Computed values

Formula & Space group & System & Functional & Remark & Result \\
\hline
baddeleyite (ZrO$_2$) & - & $\mathrm{Bi_{Zr}}$, net spin moment: 1 μB for charge 0, 0 μB for charge -1 & r2SCAN & one charge is never the lowest (negative U) & mass-weighted atomic displacement between the relaxed 0 and -1 charge states 1.26 amu^½ Å; maximum atomic displacement between charge states 0 and -1 0.11 Å \\
α-quartz SiO$_2$ & P3$_2$21 & $\mathrm{P_{Si}}$–$\mathrm{H_{i}}$ pair, μ$_{tot}$(q = +1) = 1 μB, μ$_{tot}$(q = 0) = 0 μB, q = 0 in a metastable atomic configuration & HSE06 & it has rearranged away from the named sites; one charge is never the lowest (negative U) & mass-weighted atomic displacement between the relaxed +1 and 0 charge states 3.00 amu^½ Å; maximum atomic displacement between charge states +1 and 0 0.74 Å \\
beta-Ga$_2$O$_3$ & C2/m & $\mathrm{F_{O}}$–$\mathrm{V_{Ga}}$ pair, CN(Ga site) = 4 O at 1.84 Å on average, CN(O site) = 3 Ga at 1.91 Å on average, total moment 3 μ_B in the +1 charge state and 2 μ_B in the 0 charge state, using the metastable structure of the +1 charge state & r2SCAN & one charge would lose its carrier to a band & mass-weighted atomic displacement between the relaxed +1 and 0 charge states 2.16 amu^½ Å; maximum atomic displacement between charge states +1 and 0 0.17 Å \\
interstitial Ga near the interface of amorphous SiO2 on amorphous InGaZnO4 (model 2) & - & 2.3 Å into the amorphous SiO2 from interface 2, bonded to 4 O at charge +3, bonded to 1 O at charge +1 & HSE06 & one site in one model; a metastable level; its depth differs with its charge; this method missed its lab check; includes rebonding & ΔQ between the relaxed geometries of charge states +2 and +1 22.6 amu^½ Å \\
monoclinic HfO$_2$ & - & $\mathrm{Mg_{Hf}}$–$\mathrm{Ti_{Hf}}$ pair, net spin moment: 1 μB for charge -1, 0 μB for charge -2 & r2SCAN & one charge is never the lowest (negative U) & mass-weighted atomic displacement between the relaxed -1 and -2 charge states 2.64 amu^½ Å; maximum atomic displacement between charge states -1 and -2 0.15 Å \\
HfZrO$_4$ & Pc & $\mathrm{Sr_{Hf}}$, net spin moment: 2 μB for charge +2, 1 μB for charge +1 & HSE06 & the same atoms are lower as another defect & mass-weighted atomic displacement between the relaxed +2 and +1 charge states 3.46 amu^½ Å; maximum atomic displacement between charge states +2 and +1 0.33 Å \\
wurtzite ZnO & P6$_3$mc & $\mathrm{In_{Zn}}$–$\mathrm{V_{O}}$ pair, μ$_{tot}$(q = +3) = 0 μB, μ$_{tot}$(q = +2) = 1 μB, q = +2 in a metastable atomic configuration & HISS & one charge is never the lowest (negative U); the pair isn't bound at some charges & mass-weighted atomic displacement between the relaxed +3 and +2 charge states 10.20 amu^½ Å; maximum atomic displacement between charge states +3 and +2 0.87 Å \\
zinc on the hafnium site near the interface of a-HfO$_2$ on a-In$_3$GaZn$_2$O$_8$ & - & 0.1 Å from interface 1 in a-In$_3$GaZn$_2$O$_8$, coordinated by 6 O & HSE06 & one site in one model; the glass itself may hold the carrier; involves a charge at which the stack's own anions bond to each other; this method missed its lab check; includes rebonding & ΔQ between the relaxed geometries of charge states 0 and -2 16.1 amu^½ Å \\
indium on the hafnium site near the interface of a-HfO$_2$ on a-InGa$_3$Zn$_2$O$_8$ & - & 1.8 Å from interface 1 in a-HfO$_2$, coordinated by 6 O & HSE06 & one site in one model; a metastable level; involves a charge at which the stack's own anions bond to each other; this method missed its lab check; includes rebonding & ΔQ between the relaxed geometries of charge states +1 and 0 19.5 amu^½ Å \\
interstitial O near the interface of Al2O3 on 4H-SiC(0001) & - & 5.2 Å into the amorphous Al2O3 from interface 2, the C face, (000-1), of 4H-SiC against Al2O3, bonded to 2 Al at charge 0, bonded to 3 Al at charge -2 & HSE06 & one site in one model; the defect moves or rebonds away from this site; its depth differs with its charge; this method missed its lab check; includes rebonding & ΔQ between the relaxed geometries of charge states 0 and -2 18.3 amu^½ Å \\
zinc-blende CdTe & - & $\mathrm{As_{Te}}$, net spin moment: 1 μB for charge 0, 0 μB for charge -1 & DD-r2SCAN & one charge is never the lowest (negative U) & mass-weighted atomic displacement between the relaxed 0 and -1 charge states 3.61 amu^½ Å; maximum atomic displacement between charge states 0 and -1 0.13 Å \\
diamond (C) & - & $\mathrm{C_{i}}$, μ$_{tot}$(q = -1) = 1 μB, μ$_{tot}$(q = -2) = 0 μB, q = -1 in a metastable atomic configuration & DD-r2SCAN & - & mass-weighted atomic displacement between the relaxed -1 and -2 charge states 0.28 amu^½ Å; maximum atomic displacement between charge states -1 and -2 0.03 Å \\